Computed values

| Crystal | Case | Method | Remark | Result |
|---|---|---|---|---|
| otherwise clean Si₀.₅Ge₀.₅(001)-2×1 with its in-plane lattice constant fixed to that of Si (strain −2.0%) | reaction GeH2* → GeH* + H* (decomposition of an adsorbed fragment; the group's H moves to a surface Si atom that is two bonds from its site) bridging the two atoms of one dimer (Si and Si), lateral cell area of 2.36 nm² | r2SCAN+rVV10 | one random arrangement of the alloy | new H-Si bond length in the product 1.49 Å |
| dehydrated a-SiO₂ (1.4 free OH nm⁻², strained and exposed Si) | reaction SiHCl3 → SiCl3* + H*, slab cell with a surface area of 1.45 nm² | r2SCAN+rVV10 | one patch of a glass that a learned potential made; the slab has a lower form | newly formed H-Si bond length in the product 1.45 Å; newly formed Si-O bond length in the product 1.61 Å |
| clean Si(001)-(2×1) apart from the reaction site | reaction SiH3* → SiH2* + H* (decomposition of an adsorbed fragment; the group's H moves to a surface Si atom that is three or more bonds from its site, and its Si atom bonds to a surface Si atom that is two bonds from its site) at the two atoms of one dimer (Si-SiH3 and Si-H), lateral cell area of 2.36 nm² | r2SCAN+rVV10 | a bare dimer is flat rather than buckled in some state | new H-Si bond length in the product 1.49 Å; Si–Si distance for the bond formed in the reaction, in the product 2.41 Å |